cubic AgCd<sub>3</sub>Ca<sub>4</sub> [Im-3m] was studied in PET-OMat-S (machine-learned potential), where its shear modulus (Hill average) equals 15.66 GPa, its Young's modulus (Hill average) equals 40.10 GPa, its highest zone-centre vibration of the computed cell equals 177.5 cm⁻¹, its energy of mixing from CaAg and CaCd in the Pm-3m structure equals 10.60 meV/atom, its Poisson's ratio (Hill average) equals 0.280 and its longitudinal speed of sound in a polycrystal equals 3.375 km/s.

Within BEEF-vdW, a neutral La vacancy (site 1 of 2) in La2ScZrAs4 [P2/m] (32-atom cell, from the pure elements) (remark: doubtful: it includes the strain energy of another functional's geometry) is found to have a formation energy of 4.04 eV.

The (101) surface of tetragonal Cr<sub>8</sub>Mo [I4/mmm] (5.4 Å thick) was studied in PBEsol, where its density of states within about 0.2 eV of the Fermi level equals 1.373 states/eV per atom.

Within PBEsol+SOC, Nd substituting for La in rhombohedral LaGaO3 [R-3c] (25% Nd) is found to have a net spin moment of the cell of 2.951 μB, a largest spin moment on one atom of 2.789 μB and a largest orbital moment on one atom, in size of 1.681 μB.

Within SOGGA, Ga on the Al site (next to 10 Al and 3 Co) in hexagonal Al<sub>5</sub>Co<sub>2</sub> [P6<sub>3</sub>/mmc] (1 in every 20 substituted) is found to have a density of states within about 0.4 eV of the Fermi level of 0.288 states/eV per atom.

Ni2PtF8 [C2/m] was studied in HISS (remark: not the ground state), where its magnetic moment equals 0.36 μB per atom.

tetragonal Sn<sub>2</sub>NiSrGe [I4mm] was studied in PBEsol+DMFT, where its largest lasting moment of a d shell in the paramagnet equals 0.030 μB and its largest instantaneous moment of a d shell equals 0.943 μB.

Cd7HgSe7Te [P3m1] was studied in HISS, where its computed widest gap near the Fermi level equals 0.879 eV and its computed gap between filled and empty levels equals 0.879 eV.

Within r2SCAN+rVV10+SOC, Zn substituting for Al in Ti3AlC [Pm-3m] (1 in 8) is found to have a substitution energy of 0.41 eV.

Within r2SCAN, a neutral Ta vacancy (14-fold site) in tetragonal CrTa<sub>8</sub> [I4/mmm] (supercell size: 27 atoms, chemical potential limit: Ta-rich) is found to have a formation energy of 3.81 eV.

The (010) surface of CsPdTe [C2/m] (9.1 Å film) was studied in LDA, where its electron affinity equals 4.06 eV.

The (10-11) surface of Ba2SeH2 [P-3m1] (17.3 Å film) was studied in HISS, where its electron affinity equals 0.66 eV.